{"formula": "Sn3Ge4Si2C", "sg": "Cm, #8", "xc": "LAK", "remark": "doubtful: it includes the strain energy of another functional's geometry", "energy of mixing from Sn3Ge4Si3 and Sn3Ge4C3 in the Cm structure [meV/atom]": 26.77}
{"formula": "Sn3Ge4SiC2", "sg": "Cm", "xc": "PBEsol", "remark": "doubtful: it includes the strain energy of another functional's geometry", "energy of mixing from Sn3Ge4Si3 and Sn3Ge4C3 in the Cm structure [meV/atom]": 23.87}